Simulation summary

According to rev-vdW-DF2//r²SCAN+rVV10, the etch step (*O)3Hf(OH) + HF(g) → (*O)3HfF + H2O(g) (HF replacing OH; Hf in place of the reacting Si atom) on α-cristobalite SiO$_{2}$(101) at a single-silanol coverage of 4.9 groups/nm² (supercell cross-section 1.63 nm²) (remark: not checked against measurements; a lower adsorbed state, with the proton already passed, may exist) has an adsorption energy before reaction (negative if bound) of -0.66 eV.

At the rev-vdW-DF2 on r²SCAN+rVV10 geometries level, one W atom on free-standing single-layer h-BN with a tetravacancy (one N and its three neighbours) having 6 H-terminated rim atoms, one H each (remark: not checked against measurements; assumes that the spin changes freely) shows a barrier to pass through the sheet from where it lands of 0.68 eV.

At the r²SCAN+rVV10 level, an N atom (in C12H30HfN3; bonded to 2 C and Hf, and to Hf of the surface; one of 2 alike) of the adsorbed product of the step O-H* + Hf(NEt2)4 → O-Hf(NEt2)3* + HNEt2 on hydroxylated monoclinic HfO$_{2}$($\bar{1}$11) surface (2.3 terminal OH/nm², 2.3 bridging OH/nm²) (0.76 nm⁻² coverage) (remark: the product may have lower forms) shows a shortest bond length N-C of 1.48 Å, a longest bond length N-C of 1.49 Å, a bond length N-Hf of 2.21 Å, a bond length N-Hf (to the surface) of 2.41 Å and a height above the adsorbate-free surface's top heavy atom of 0.7 Å.

According to r²SCAN+rVV10, a neutral Sn atom on Si's site in H-covered Si(001)-2×1, strained by −3.0% in its plane (2.22 nm² cell) (remark: its k-points omit Γ, so the gap may be too wide) has a calculated gap of the thin slab with its surface states (with Sn in the fourth atomic layer (between the dimer rows)) of 1.12 eV and a calculated gap of the thin slab with its surface states (with Sn in the fourth atomic layer (under a dimer row)) of 1.12 eV.